Simulation summary

Compound; Case; Method; Remark; Defect charge state in electronic equilibrium with the electrode [e]; Bader electrons gained by the electrode from the defect
oxygen vacancy defect in a monoclinic-phase HfO2(010) capacitor with top and bottom TiN(001) electrodes and 7.5 more oxygen atoms per nm²; 3-fold Hf-coordinated site in m-HfO2, 9.2 Å from the electrode's outermost plane at interface 2, 9.4×10¹³ cm⁻²; LAK; "one site in one model; another charge is nearly as low"; 1; 0.36